Computed values

## N on O's site near the interface of amorphous Al2O3 on amorphous InGa3Zn2O8, 6.3 Å into the amorphous InGa3Zn2O8 from interface 1, at a site bonded to 1 Ga + 2 In + 1 Zn
HSE06 results
remark: one site in one model; a metastable level; the glass itself may hold the carrier; includes a wider rearrangement of the stack; not converged with the cell's size; its depth differs with its charge; this method missed its lab check; includes rebonding
vertical level above valence band of amorphous InGa3Zn2O8 (charge +1 to +2): 0.44 eV
relaxation energy after the vertical transition (charge +1 to +2): 1.72 eV
mass-weighted displacement ΔQ between the charge states (+2/+1): 15.6 amu^½ Å